Q: What does B3LYP-D4/C-PCM give for INT2 of the aqueous Br2 oxidation of the Al-N bond in the AlCl2(H2O)-NH2 cluster model of AlN (3 further explicit waters, etchant at 1 mol/L, multistep oxidation; at this point: with the bond whole and no new group other than water on the metal after the oxidant has split)?
A: The Al-N distance (bond to the leaving group) is 2.078 Å.

Q: What does ωB97X-D3(BJ) give for the gas-phase protolysis Al(CH3)2Cl + (CH3)3CNH2 → Al((CH3)3CNH)(CH3)Cl + CH4?
A: The Al-N distance (new bond in the first product) is 1.76 Å, the Al-N Mayer bond order (new bond in the first product) is 1.25, the Hirshfeld charge on the Al in the first product is 0.55 e, the H-C distance (new bond in the second product) is 1.10 Å and the H-C Mayer bond order (new bond in the second product) is 1.00.